Crystal  Symmetry  Case  Method  Remark  Result
aluminum  #225  relaxed [111] tensile loading at a fixed hydrostatic pressure of 4 GPa, with the pressurized crystal as the stress and strain reference  DFT (r2SCAN)  past the first instability in r2SCAN  enthalpy change ΔH at a tensile strain of 17.5% 146.4 meV per atom; enthalpy change ΔH at a tensile strain of 20% 180.7 meV per atom; enthalpy change ΔH at a tensile strain of 22.5% 215.9 meV per atom; enthalpy change ΔH at a tensile strain of 25% 251.7 meV per atom; enthalpy change ΔH at a tensile strain of 27.5% 287.5 meV per atom; enthalpy change ΔH at a tensile strain of 30% 323.0 meV per atom
alpha-quartz silica  -  silicon monovacancy, net spin moment: 1 μB for charge -3, 0 μB for charge -4, metastable defect configuration for charge -3  DFT (r2SCAN)  an unsure charge correction; less sure for a partly filled level; such energies were too low in their lab check  E_em for electron capture at q = -3 (vertical, if radiative) 1.52 eV; vertical optical transition energy for electron ionization at q = -4 3.03 eV; vertical emission energy for radiative capture of a hole by the defect in charge state -4 3.58 eV; E_opt (vertical), hole photoionization to the valence band from charge -3 5.09 eV
reaction Ni(iPr-amd)2* → Ni(CH3CH(CH2)NC(CH3)NCH(CH3)CH3)(iPr-amd)* + H* on Al/Ni-terminated NiAl(110) precovered with 7.3 CH3 per nm²  -  1.64 nm² cell, iPr-amd: N,N'-diisopropylacetamidinate  harmonic transition-state theory on RPBE//rev-vdW-DF2  may be too fast, as any rise to the separated fragments isn't counted  log10 of the reactive uptake coefficient at 300 °C, excluding site blocking by the layer -36.0
otherwise H-covered Si(001)-2×1 with rebonded SB steps  -  reaction SiHCl3(g) → SiHCl2* + Cl* (dissociative adsorption) at the two atoms of the upper terrace's last dimer (bare Si and bare Si), 4.73 nm² cell  HSE06-D3(BJ)//r²SCAN+rVV10  not checked against measurements; a bare dimer is flat rather than buckled in some state  ΔE_ads before reaction (negative if bound) -0.50 eV; ΔE_rxn from the separated reactants to the product -2.53 eV
electron-induced heterolytic cleavage ZnCl(NiPr2) → Zn(NiPr2)⁺ + Cl⁻ in the gas phase  -  -  B2GP-PLYP-D3(BJ)//ωB97X-D3(BJ)  not checked against measurements; a ground state's spin is unsure  thermochemical threshold E_th(0 K) 8.06 eV
TiO2 (anatase, 8 f.u.) with Ti partially replaced by 1 Mg and 2 Sb  -  lowest-energy configuration found, zero stress  r²SCAN+rVV10  this method missed its lab check; these methods wrongly put other TiO2 phases below rutile  total energy with respect to the rutile phase 106.5 meV per formula unit
Al(C2H5)3* + RhCl3* → Al(C2H5)3Cl* + RhCl2* on RhAl(110) (Al/Rh termination)  -  -  RPBE//rev-vdW-DF2  only an estimate, as no saddle converged  barrier height from the separately adsorbed reactants 0.71 eV
two-atom system of uncharged Cl and Ru in free space  -  lowest electronic state found, unrestricted calculation  scalar-relativistic ωB97M-V  unlike r2SCAN's  difference between the numbers of majority- and minority-spin electrons at 1 Å 1
clean (110) surface of tungsten  -  reaction Mo(NMe2)4 → C8H23MoN4* + H* (by C-H scission; Mo(NMe2)4 = tetrakis(dimethylamido)molybdenum) at a full inhibitor layer of butanethiol (bound by BuSH → C4H9* + S* + ½ H2; 2.7 per nm²), less one molecule per cell,, surface cell area 1.48 nm²  optB88-vdW//r²SCAN+rVV10  not checked against measurements  reaction energy to the adsorbed products, relative to the separated reactants -1.37 eV
gaseous CCl4  -  name: carbon tetrachloride  r²SCAN-D4//ωB97X-D3(BJ)  not checked against measurements  adiabatic ionization energy (cation is a weakly bound complex of fragments) 10.59 eV; EA (adiabatic, highly elongated anion geometry) 1.36 eV; vertical detachment energy of the anion (strongly elongated geometry) 2.83 eV
an O vacancy near the interface of Si4O5N2 on Si(001)  -  4.7 Å into the amorphous Si4O5N2 from interface 1, total charge 0, reaction: among the atoms of Si-Si + a free H atom, a step that forms Si-H  RPBE  one path at one site in one model; the start was held apart, and is no minimum; not checked against measurements  energy of the initial state relative to the neutral site alone and a free H atom 0.22 eV
cubic boron arsenide  #216  nickel interstitial defect, uncharged  r²SCAN + T-matrix  not checked against measurements; rough, as an atom is too loosely held to be harmonic  resonant frequency of phonon–defect scattering 1.6 THz